Calculated properties

At the r2SCAN level, Ba3Ca3S5 in Cm, monoclinic (1 + 1 superlattice) shows an average bond length from Ca to its 5 closest atoms of 2.913 Å and an average bond length from Ba to its 5 closest atoms of 3.150 Å.